Calculated properties

C16H14CdN6S4 [No. 2]; r²SCAN with spin–orbit coupling; spin-splitting energy ΔE (VB): 0.00 meV; valence-band spin-splitting coefficient α: 0.00 eV Å; spin-splitting energy ΔE (CB): 0.00 meV; conduction-band spin-splitting coefficient α: 0.00 eV Å
W4AmKO12 [No. 123]; r²SCAN+U; absolute local spin moment on Am including SOC: 5.94 μB
InAl8 [I4/mmm]; DFT-r2SCAN; average volume per atom: 17 A^3/atom
MgPd14Cu [Amm2]; DFT-r2SCAN; electric field gradient V_zz at Mg: -0.48 ×10²¹ V/m²; Mg quadrupolar asymmetry parameter η_Q: 0.98; unsigned quadrupole coupling constant (QCC) of Mg: 2.33 MHz; max. NQR freq. (Mg): 0.619 MHz; electric field gradient V_zz at Cu: 2.63 ×10²¹ V/m²; Cu quadrupolar asymmetry parameter η_Q: 0.17
Cr2ZnF12 [No. 2]; r²SCAN+U+rVV10 shifted to the HSE06 gap; 589 nm refractive index for polarization 31° off the c-axis: 1.86; principal refractive index at 589 nm (10° from a): 1.88; principal refractive index at 589 nm (22° from b): 1.94
TlTc(SO4)2 [R-3]; DFT-r2SCAN; electron density-of-states effective mass: 5.3 m_e; conduction-band effective DOS at 300 K: 3.1e+20 cm^-3; spacing of the two lowest conduction bands in the spin channel of the CBM: 0.25 eV; energy distance to the bottom of the conduction band of opposite spin: 1.27 eV; hole effective mass m_p*: 9.5 m_e; m_h* (DOS): 6.8 m_e
Sr2LaGaO5 [Fmmm]; DFT-r2SCAN; hole effective mass along the a axis: 0.42 m_e; hole eff. mass (b direction): 4.0 m_e; hole effective mass along the c axis: 9.4 m_e
Ca2Sr3Si2N6 [No. 15]; DFT-r2SCAN; pressure coefficient of the band gap dE_g/dP: 44.3 meV/GPa; computed ∂E_g/∂(ln V): -4.22 eV; computed slope of the minimum direct gap vs. ln(V/V_0): -4.38 eV; bulk modulus (K): 95.2 GPa